Computed values

At the r2SCAN with HSE06 band edges level, an interstitial Ru atom in Si shows an ε(+1/0) − Ev of 0.27 eV, an Ec − ε(+1/0) of 0.87 eV, an ε(0/-1) − Ev of 1.08 eV and an Ec − ε(0/-1) of 0.07 eV. Experimentally, Si (Fd-3m) has a defect level above the valence band of 0.26 eV (single crystal, for Ru, donor, interstitial, DLTS), a defect level above the valence band of 0.26 eV (for Ru, donor, interstitial (uncertain)) and a defect level below the conduction band of 0.22 eV (for Ru, acceptor, interstitial).